At the MACE-MPA-0 (machine-learned potential) level, Na2InCrO4 (C2/m) (-0.75% biaxial strain in the (001) plane) shows an atomic volume of 11.8 Å³/atom.
At the DFT-LDA level, TaSn2S4Se2 (P-3m1, trigonal) (remark: doubtful: it includes the strain energy of another functional's geometry) shows a heat of formation of -0.60 eV per atom.